DFT results

Calculations on ZrTiSi (P4/nmm, tetragonal) with r²SCAN yield a ⟨q$_{Bader}$⟩(Zr) of 1.33 e, a ⟨q$_{Bader}$⟩(Ti) of 0.80 e and a ⟨q$_{Bader}$⟩(Si) of -2.13 e.